Computed values

Compound	Symmetry	System	Theory	Remark	d_min(Pt–Ge), q = +2 [angstrom]	d_min(Pt–Se), q = 0 [angstrom]
α-GeSe	Pnma	interstitial Pt	DD-RSH-CAM	this charge state isn't settled	2.41	2.39